Within r²SCAN, substitutional F on the C site (F_C) (next to 2 Ta and 4 Ti) in TaTi₄C₅ (tantalum titanium carbide) in I4/m (1-in-15 replacement) is found to have a near-Fermi-level density of states (DOS, window half-width ≈ 0.4 eV) of 0.242 states/eV per atom.
The (110) surface of C54 TiSi2 in Fddd (4.1 Å film) was studied in r²SCAN, where its near-Fermi-level density of states (DOS, window half-width ≈ 0.2 eV) equals 0.400 states/eV per atom.
A (0001)-oriented surface of Pt₆Ga₈Ge (platinum gallium germanide) in R3̄ (film 10.5 angstroms in thickness) was studied in HSE06, where its work function Φ equals 4.14 eV.
Within HSE12s, substitutional Li on the Al site (Li_Al) in Cr3Si-type Nb₃Al (with 6.25% lithium) (remark: doubtful: the cells may differ in a second way, such as a distortion that only some of them made, so their differences needn't come from the stated change) is found to have a near-Fermi-level density of states (DOS, window half-width ≈ 0.4 eV) of 0.956 states/eV per atom.
Within PET-MAD-S 1.6+D3(BJ) (machine-learned potential), In2Te2S3 in C2/m is found to have a V/N of 27.7 Å3/atom.
Co4SiGe in Pmn21 was studied in r²SCAN, where its magnetic moment equals 0.53 μB per atom.
Substitutional Cl on the Se site (Cl_Se) (site 2 of 6) in Mo₄SSe₆Te in P3m1 (1-in-24 replacement) was studied in rVV10, where its computed largest energy gap near the Fermi level equals 0.346 eV and its computed energy of the lowest unoccupied state relative to the highest occupied state equals 0.000 eV.
CsKS (cesium potassium sulfide) in Pnma was studied in MN12-SX, where its computed VBM–CBM gap equals 2.85 eV.
Within PBEsol, MnCoNi₂ intermetallic in P4/mmm is found to have a bulk modulus of 206 GPa.
A neutral Mg-site vacancy (V_Mg) (site 2 of 3) in Mg₅Ni₃O₈ (magnesium nickel oxide) in R3̄m (32-atom supercell, referenced to the pure elements) was studied in LAK (remark: doubtful: it includes the strain energy of another functional's geometry), where its E_f equals 7.33 eV.
Within HSE03, a (010)-oriented surface of IrCu intermetallic in C2/m (film 8.0 angstroms in thickness) is found to have a near-Fermi-level density of states (DOS, window half-width ≈ 0.2 eV) of 0.604 states/eV per atom.
Within PBEsol, Ag substituting for Nb (5-fold site) in Ba2Nb5O9 in P4/mmm (1 in 10) is found to have a substitutional energy of 3.86 eV.
Within r²SCAN, CaYRh2 in P4/mmm is found to have a computed VBM–CBM gap of 0.00 eV.
Within optB88-vdW, a thin film exposing the (010) face of SrSn₂Se₃ (strontium tin selenide) (approximately 11 Å thick, indexed in the unit cell of the ordered structure) is found to have an electron affinity χ of 3.66 eV.
Substitutional F on the O site (F_O) in Zr₅Pb₃O (zirconium lead oxide) in P6₃/mcm (1-in-4 replacement) was studied in PBEsol, where its substitutional energy equals 1.38 eV.
Within r²SCAN, Sr2Ir2CuSi3 in Amm2 is found to have an E_form of -0.72 eV per atom.
Ta2WTe3S3 in Cm was studied in SG4, where its near-Fermi-level density of states (DOS, window half-width ≈ 0.4 eV) equals 0.307 states/eV per atom.
Within HSE06, the (100) surface of MgCd4O5 in I-4 (15.7 Å film) is found to have a VBM depth below vacuum of 6.33 eV.
A neutral native Sn interstitial (Snᵢ) in Sr₂Pd₃InSn₄ intermetallic in P4̄m2 (30-atom supercell, referenced to the pure elements) was studied in TM (remark: doubtful: it includes the strain energy of another functional's geometry), where its E_f equals 0.62 eV.
Within r²SCAN, a neutral Se-on-S antisite defect (Se_S) (site 2 of 9) in Sn₈Ge₂S₉Se in P1 (40-atom supercell, referenced to the pure elements) (remark: doubtful: it includes the strain energy of another functional's geometry) is found to have an E_f of 0.16 eV.
Substitutional Cu on the Ni site (Cu_Ni) (next to 1 Ge and 11 Ni) in Ni₈Ge (nickel germanide) in I4/mmm (1-in-24 replacement) was studied in PBEsol, where its substitutional energy equals 0.17 eV.
A neutral O vacancy (site 3 of 4) in MgMnVP2O8F2 in P-1 (30-atom cell, from the pure elements) was studied in SOGGA (remark: doubtful: it includes the strain energy of another functional's geometry), where its E_f equals 4.43 eV.
A neutral interstitial C atom (Cᵢ) in Ca₂RhPt₃Ga₄ intermetallic in P4̄m2 (30-atom simulation cell) was studied in r2SCAN+D3(BJ), where its near-Fermi-level density of states (DOS, window half-width ≈ 0.4 eV) equals 0.429 states/eV per atom.
Cu₃GeTe₄ in I4̄2m was studied in r²SCAN, where its near-Fermi-level density of states (DOS, window half-width ≈ 0.4 eV) equals 0.426 states/eV per atom.
Ni substituting for Fe in FeRh4Si2 in R-3m (1 in 4) was studied in r²SCAN, where its unit-cell parameter a equals 4.059 Å, its c-axis lattice parameter equals 19.95 Å, its doped-site bond distance d_avg, averaged over the 8 nearest neighbours equals 2.487 Å and its volumetric strain based on volume per atom equals -0.534 %.
TaWReS6 in Cm was studied in optB88-vdW, where its directional harmonic mean hole mass ⟨1/mh*⟩⁻¹ equals 0.770 m_0.
Within PBEsol, substitutional Pd on the Cu site (Pd_Cu) in TiCu₂ intermetallic in Fd3̄m (1-in-16 replacement) is found to have a near-Fermi-level density of states (DOS, window half-width ≈ 0.4 eV) of 1.112 states/eV per atom, a spin polarization near EF of 33.76 %, a net μ_spin per cell of 12.85 μB and a maximum site-projected spin moment of 1.170 μB.
Within r2SCAN+SOC, a (100)-oriented surface of Zr₄RhGe (zirconium rhodium germanide) in I422 (film 13.1 angstroms in thickness) is found to have a computed VBM–CBM gap of 0.00 eV.
V substituting for Zn (site 1 of 3) in Cd3HgZn3Te7 in R3m (1 in 9) was studied in PBEsol (remark: doubtful: the moment doesn't fit the electron count, so bands are partly filled on this k-mesh), where its net μ_spin per cell equals 2.778 μB and its maximum site-projected spin moment equals 2.422 μB.
Within PBEsol, a (101̄0)-oriented surface of Nb₂RhAl₃ intermetallic in P6₃/mmc (film 4.5 angstroms in thickness) is found to have a surface energy of 2.16 J m-2.
A neutral native Cr interstitial (Crᵢ) in K₂NaCrH₆ (potassium sodium chromium hydride) in Fm3̄m (30-atom supercell, referenced to the pure elements) was studied in PET-OMat-S+D3(BJ) (machine-learned potential) (remark: doubtful: the cell, or its vacuum, may be too small for this result), where its E_f equals 3.55 eV.
Within SOGGA11, substitutional Ta on the Sb site (Ta_Sb) in famatinite Cu₃SbS₄ in I4̄2m (1-in-4 replacement) is found to have a near-Fermi-level density of states (DOS, window half-width ≈ 0.4 eV) of 0.298 states/eV per atom.